Computed values

Formula & Symmetry & System & Functional & Result \\
\hline
gadolinium monosilicide & Pnma & (010) slab, 3.8 Å film & SevenNet-l3i5 (machine-learned potential) & surface energy 1.09 J m⁻² \\
In3PAsSb & Pm & Si substituting for As (site 1 of 2), 1 in 4 & TM & computed highest occupied to lowest unoccupied eigenvalue gap 0.000 eV \\
TaRu3Si2 & P4/mmm & - & r²SCAN & lattice constant a 2.918 angstrom; unit-cell parameter c 9.459 angstrom; mass per unit volume 11.14 g/cc; mean distance to the closest neighbouring atom 2.539 angstrom; shortest nearest-neighbor distance 2.477 angstrom \\
Sc2ZrZn & - & (110) film, about 9 Å thick (on the ordered crystal's own axes) & mTASK & vacuum work function 2.67 eV \\